Within r2SCAN+rVV10, a free-standing (-111) film of 6 cation layers cut from monoclinic (P21/c) HfO2 (bare, doped with 2 Nd for Hf and 1 O vacancy per 44 Å² cell, dopants in the outermost cation layer) (remark: this method missed its lab check) is found to have a segregation energy from the film's middle (negative if favorable) of -1.491 eV per Nd.